HSE06 predicts that a substitutional Li impurity at the Al site (Li(Al)) in zinc-blende AlAs (space group F4̄3m) (charge state -2) has an onsite force constant Φ_ii of the lithium atom along any direction of 4.2 eV/Å².